We ran DFT-LDA on Zn substituting for Si in tetragonal SiS2 in I-42d (1 in 8) and found that its substitution energy is 2.81 eV. We ran MS-PBEl on the point defect Ga(Si) in Ag₂MgSiS₄ in I-42m (site fraction 1/4) (remark: doubtful: it includes the strain energy of another functional's geometry) and found that its substitution energy is 0.83 eV.